a-Zn$_{0.58}$Ga$_{0.32}$Si$_{0.1}$O$_{1.26}$ was studied in r²SCAN (remark: a learned potential made the glass), where its static relative permittivity ε$_{r}$ equals 10.625.
Within r²SCAN, a-B$_{0.37}$Si$_{0.35}$Al$_{0.28}$O$_{1.67}$ (remark: a learned potential made the glass) is found to have a static relative permittivity ε$_{r}$ of 4.396.
a-Ta$_{0.75}$La$_{0.19}$Zn$_{0.06}$O$_{2.22}$ was studied in r²SCAN (remark: a learned potential made the glass), where its static relative permittivity ε$_{r}$ equals 18.512.
Within r²SCAN, amorphous Si63N37 at 2.671 g/cm³ (remark: a learned potential made the glass) is found to have a static relative permittivity ε$_{r}$ of 12.105.